DFT results

Task: estimate the unimolecular rate theory on r2SCAN-D4//PBE0-D3(BJ) result for gaseous Ni(CH2CHCH2)Cp (partial pressure 10 Pa in 100 Pa of N2) (remark: the same calculation in ωB97M-V missed its lab check on main-group rates; the fastest channel needs a change of spin, so may be far slower).
Answer: log10 of the upper-bound overall first-order rate of one-step unimolecular decomposition in s⁻¹ at 100 °C -21.0, log10 of the upper-bound overall first-order rate of one-step unimolecular decomposition in s⁻¹ at 200 °C -12.4, log10 of the upper-bound overall first-order rate of one-step unimolecular decomposition in s⁻¹ at 300 °C -6.8, log10 of the upper-bound overall first-order rate of one-step unimolecular decomposition in s⁻¹ at 400 °C -2.9 and lower bound on decomposition temperature T_dec, defined by a total one-step unimolecular rate of 0.01 s⁻¹ 430 °C

Q: What does unimolecular rate theory on ωB97M-V//PBE0-D3(BJ) give for gaseous CoO (partial pressure 10 Pa in 100 Pa of N2) (remark: this method missed its lab check on main-group rates; unsure, as CCSD(T) disagrees)?
A: The log10 of the upper-bound overall first-order rate of one-step unimolecular decomposition in s⁻¹ at 100 °C is -40.8, the log10 of the upper-bound overall first-order rate of one-step unimolecular decomposition in s⁻¹ at 200 °C is -30.8, the log10 of the upper-bound overall first-order rate of one-step unimolecular decomposition in s⁻¹ at 300 °C is -24.2 and the log10 of the upper-bound overall first-order rate of one-step unimolecular decomposition in s⁻¹ at 400 °C is -19.6.

Q: What does unimolecular rate theory on CCSD(T)//PBE0-D3(BJ) give for gaseous Pt(CH2CHCH2)2 (10 Pa in 100 Pa of N2) (remark: the same calculation in ωB97M-V missed its lab check on main-group rates)?
A: The log10 of the upper-bound overall first-order rate of one-step unimolecular decomposition in s⁻¹ at 100 °C is -17.8, the log10 of the upper-bound overall first-order rate of one-step unimolecular decomposition in s⁻¹ at 200 °C is -9.8, the log10 of the upper-bound overall first-order rate of one-step unimolecular decomposition in s⁻¹ at 300 °C is -4.7, the log10 of the upper-bound overall first-order rate of one-step unimolecular decomposition in s⁻¹ at 400 °C is -1.0 and the lower bound on decomposition temperature T_dec, defined by a total one-step unimolecular rate of 0.01 s⁻¹ is 370 °C.

Q: What does unimolecular rate theory on CCSD(T)//PBE0-D3(BJ) give for gaseous BH2OC(CH3)(CHC(CH3)(O)) (partial pressure 10 Pa in 100 Pa of N2) (remark: the same calculation in ωB97M-V missed its lab check on main-group rates; faster routes may be missing)?
A: The log10 of the upper-bound overall first-order rate of one-step unimolecular decomposition in s⁻¹ at 100 °C is -17.5, the log10 of the upper-bound overall first-order rate of one-step unimolecular decomposition in s⁻¹ at 200 °C is -10.3, the log10 of the upper-bound overall first-order rate of one-step unimolecular decomposition in s⁻¹ at 300 °C is -5.6, the log10 of the upper-bound overall first-order rate of one-step unimolecular decomposition in s⁻¹ at 400 °C is -2.2 and the lower bound on decomposition temperature T_dec, defined by a total one-step unimolecular rate of 0.01 s⁻¹ is 410 °C.